Task: estimate the PBEsol result for AgAuZnCl4 [I-4] (remark: doubtful: the cell and its end members may not have kept one structure).
Answer: mixing energy relative to Ag2ZnCl4 and Au2ZnCl4 in the I-42m structure 1.276 meV atom⁻¹